scalar-relativistic PBE0 run on isolated neutral Se–Ba diatomic system, lowest electronic state found, relative to the separate atoms (remark: not checked against measurements) finished: pair potential V(r) at r = 0.3 Å = 10981.3 eV, pair potential V(r) at r = 0.35 Å = 7474.4 eV, pair potential V(r) at r = 0.4 Å = 5147.9 eV, pair potential V(r) at r = 0.45 Å = 3636.3 eV, pair potential V(r) at r = 0.5 Å = 2662.1 eV, pair potential V(r) at r = 0.6 Å = 1529.9 eV
scalar-relativistic ωB97M-V run on isolated neutral K–V diatomic system, lowest electronic state found, relative to the separate atoms (remark: not checked against measurements) finished: pair potential V(r) at r = 1.1 Å = 52.97 eV, pair potential V(r) at r = 1.2 Å = 35.87 eV, pair potential V(r) at r = 1.3 Å = 24.34 eV, pair potential V(r) at r = 1.4 Å = 16.42 eV, pair potential V(r) at r = 1.5 Å = 11.00 eV, pair potential V(r) at r = 1.6 Å = 7.343 eV
scalar-relativistic PBE0 run on isolated neutral C–Xe diatomic system, lowest electronic state found, relative to the separate atoms (remark: not checked against measurements) finished: pair potential V(r) at r = 0.45 Å = 942.7 eV, pair potential V(r) at r = 0.5 Å = 706.6 eV, pair potential V(r) at r = 0.6 Å = 409.5 eV, pair potential V(r) at r = 0.7 Å = 250.0 eV, pair potential V(r) at r = 0.8 Å = 161.7 eV, pair potential V(r) at r = 0.9 Å = 107.9 eV
scalar-relativistic PBE0 run on isolated neutral Ar–Rb diatomic system, lowest electronic state found, relative to the separate atoms (remark: not checked against measurements) finished: pair potential V(r) at r = 1.8 Å = 10.55 eV, pair potential V(r) at r = 2 Å = 5.495 eV, pair potential V(r) at r = 2.2 Å = 2.812 eV, pair potential V(r) at r = 2.4 Å = 1.427 eV, pair potential V(r) at r = 2.6 Å = 0.727 eV, pair potential V(r) at r = 2.8 Å = 0.380 eV
scalar-relativistic r2SCAN run on isolated neutral O–Co diatomic system, lowest electronic state found, relative to the separate atoms (remark: not checked against measurements; r2SCAN's free Co atom has a configuration that isn't the lowest in CCSD(T)) finished: pair potential V(r) at r = 0.7 Å = 114.5 eV, pair potential V(r) at r = 0.8 Å = 64.24 eV, pair potential V(r) at r = 0.9 Å = 36.07 eV, pair potential V(r) at r = 1 Å = 18.97 eV, pair potential V(r) at r = 1.1 Å = 8.384 eV, pair potential V(r) at r = 1.2 Å = 2.043 eV
scalar-relativistic PBE0 run on isolated neutral Mo–Tl diatomic system, lowest electronic state found, relative to the separate atoms (remark: not checked against measurements; lacks spin-orbit coupling, which matters here) finished: pair potential V(r) at r = 1.1 Å = 182.8 eV, pair potential V(r) at r = 1.2 Å = 121.0 eV, pair potential V(r) at r = 1.3 Å = 81.68 eV, pair potential V(r) at r = 1.4 Å = 55.68 eV, pair potential V(r) at r = 1.5 Å = 37.70 eV, pair potential V(r) at r = 1.6 Å = 25.27 eV
scalar-relativistic LDA run on an isolated pair of neutral Na and Zr atoms, lowest electronic state found, relative to the separate atoms (remark: not checked against measurements) finished: pair potential V(r) at r = 0.5 Å = 904.1 eV, pair potential V(r) at r = 0.6 Å = 507.3 eV, pair potential V(r) at r = 0.7 Å = 293.9 eV, pair potential V(r) at r = 0.8 Å = 181.1 eV, pair potential V(r) at r = 0.9 Å = 118.1 eV, pair potential V(r) at r = 1 Å = 79.92 eV
scalar-relativistic PBE0 run on isolated neutral Nb–Lu diatomic system, lowest electronic state found, relative to the separate atoms (remark: not checked against measurements) finished: pair potential V(r) at r = 1.4 Å = 31.50 eV, pair potential V(r) at r = 1.5 Å = 18.89 eV, pair potential V(r) at r = 1.6 Å = 10.89 eV, pair potential V(r) at r = 1.8 Å = 2.965 eV, pair potential V(r) at r = 2 Å = -0.077 eV, pair potential V(r) at r = 2.2 Å = -1.162 eV
scalar-relativistic Hartree-Fock run on isolated neutral Tc–Au diatomic system, lowest electronic state found, relative to the separate atoms (remark: not checked against measurements) finished: pair potential V(r) at r = 0.4 Å = 7741.5 eV, pair potential V(r) at r = 0.45 Å = 5384.7 eV, pair potential V(r) at r = 0.5 Å = 3832.3 eV, pair potential V(r) at r = 0.6 Å = 2096.7 eV, pair potential V(r) at r = 0.7 Å = 1216.5 eV, pair potential V(r) at r = 0.8 Å = 716.6 eV
scalar-relativistic MP2 run on an isolated pair of neutral N and Al atoms, lowest electronic state found, relative to the separate atoms (remark: not checked against measurements) finished: pair potential V(r) at r = 1.3 Å = 2.653 eV, pair potential V(r) at r = 1.4 Å = 0.344 eV, pair potential V(r) at r = 1.5 Å = -0.728 eV
scalar-relativistic ωB97M-V run on an isolated pair of neutral K and Rb atoms, lowest electronic state found, relative to the separate atoms (remark: not checked against measurements) finished: pair potential V(r) at r = 0.6 Å = 751.5 eV, pair potential V(r) at r = 0.7 Å = 474.6 eV, pair potential V(r) at r = 0.8 Å = 314.8 eV, pair potential V(r) at r = 0.9 Å = 212.2 eV, pair potential V(r) at r = 1 Å = 144.2 eV, pair potential V(r) at r = 1.1 Å = 100.2 eV
scalar-relativistic r2SCAN run on an isolated pair of neutral Zn and Sb atoms, lowest electronic state found, relative to the separate atoms (remark: not checked against measurements) finished: pair potential V(r) at r = 0.7 Å = 716.7 eV, pair potential V(r) at r = 0.8 Å = 441.2 eV, pair potential V(r) at r = 0.9 Å = 273.2 eV, pair potential V(r) at r = 1 Å = 168.0 eV, pair potential V(r) at r = 1.1 Å = 104.6 eV, pair potential V(r) at r = 1.2 Å = 66.30 eV
scalar-relativistic LDA run on isolated neutral In–Lu diatomic system, lowest electronic state found, relative to the separate atoms (remark: not checked against measurements) finished: pair potential V(r) at r = 0.9 Å = 405.3 eV, pair potential V(r) at r = 1 Å = 253.1 eV, pair potential V(r) at r = 1.1 Å = 163.2 eV, pair potential V(r) at r = 1.2 Å = 107.1 eV, pair potential V(r) at r = 1.3 Å = 71.08 eV, pair potential V(r) at r = 1.4 Å = 47.34 eV
scalar-relativistic PBE0 run on isolated neutral Zr–Zr atom pair, lowest electronic state found, relative to the separate atoms (remark: not checked against measurements) finished: pair potential V(r) at r = 0.8 Å = 491.2 eV, pair potential V(r) at r = 0.9 Å = 309.3 eV, pair potential V(r) at r = 1 Å = 195.7 eV, pair potential V(r) at r = 1.1 Å = 123.2 eV, pair potential V(r) at r = 1.2 Å = 77.89 eV, pair potential V(r) at r = 1.3 Å = 48.34 eV
scalar-relativistic ωB97M-V run on an isolated pair of neutral Ar and Ga atoms, lowest electronic state found, relative to the separate atoms (remark: not checked against measurements) finished: pair potential V(r) at r = 1.8 Å = 4.628 eV, pair potential V(r) at r = 2 Å = 2.377 eV, pair potential V(r) at r = 2.2 Å = 1.232 eV, pair potential V(r) at r = 2.4 Å = 0.626 eV, pair potential V(r) at r = 2.6 Å = 0.301 eV, pair potential V(r) at r = 2.8 Å = 0.129 eV
scalar-relativistic Hartree-Fock run on an isolated pair of neutral S and Rb atoms, lowest electronic state found, relative to the separate atoms (remark: not checked against measurements) finished: pair potential V(r) at r = 1.1 Å = 84.96 eV, pair potential V(r) at r = 1.2 Å = 56.70 eV, pair potential V(r) at r = 1.3 Å = 38.19 eV, pair potential V(r) at r = 1.4 Å = 26.17 eV, pair potential V(r) at r = 1.5 Å = 18.39 eV, pair potential V(r) at r = 1.6 Å = 13.29 eV